{"compound": "AgAuIn₂", "space_group": "Fm3̄m, #225", "method": "r2SCAN meta-GGA", "formation energy [eV per atom]": 0.0}